HSE06 run on MgCdTe2 (P-3m1) finished: volume = 27.3 Å³ per atom